Formula & Symmetry & Case & Theory & Remark & Surface energy [J/m²] \\
\hline
MnP-type NiSi & Pnma & (001) surface, 8.3 Å film & r²SCAN & - & 2.07 \\
Ba$_{6}$InMg$_{2}$(001) surface & Fmmm & 9.1 Å slab & r2SCAN+SOC & doubtful: it includes the strain energy of another functional's geometry & 0.37 \\
SrMgCu2Zn2 & P-3m1 & (11-20) surface, 4.3 Å film & SevenNet-0 (machine-learned potential) & - & 0.71 \\
Al$_{2}$Ni(100) surface & Immm & 6.2 Å slab & HSE06 & doubtful: it includes the strain energy of another functional's geometry & 1.60 \\